First-principles data

formula  symmetry  theory  shear modulus [GPa]  Young's modulus [GPa]
Rb$_{4}$Tl$_{2}$PbHg$_{8}$CdS$_{16}$  No. 1  r2SCAN+rVV10  9  22
calcium yttrium oxide Ca$_{2}$Y$_{2}$O$_{5}$  No. 186  r2SCAN+rVV10  54  142
KAlAs2S5  P1  r²SCAN  11  27
nevskite (bismuth monoselenide)  No. 164  r2SCAN+D4  17  44
YSiO$_{3}$F  No. 190  r²SCAN  53  142
aluminum fluoride (AlF$_{3}$)  No. 11  r²SCAN  54  116
nickel tin fluoride NiSnF$_{8}$  No. 2  r2SCAN+rVV10  20  50
titanium molybdenum nitride TiMoN$_{2}$  No. 194  r²SCAN  138  363
KCa$_{2}$PdSbO$_{6}$  No. 15  r2SCAN+rVV10  38  98
BaAu2SnSe4  Pban  r²SCAN  12  31
ordered Cd$_{0.25}$Zn$_{0.75}$O  No. 31  r2SCAN+rVV10  31  88
ZrMoN2  Pnma  r²SCAN  161  407